DFT results

According to rVV10, ZnS in P6222 has a highest phonon frequency at q = 0 for the cell used in the calculation of 313.4 cm⁻¹. At the DFT-r2SCAN level, delta-AuSn in P63/mmc (+1% uniaxial strain along [0001], other dimensions held) shows an average nearest-neighbour interatomic distance of 2.851 Å, a distance from gold to the closest atom in its first coordination shell of 2.819 Å and a distance from gold to the furthest atom in its first coordination sphere of 2.884 Å. At the DFT-HSE06 level, ordered VSi0.5Ge0.5 in P2_1, #4 shows an atomic volume of 13 Å³/atom. At the DFT-PBEsol level, Hf8CoRhZn2 in I4/mmm shows a compression modulus of 134 GPa.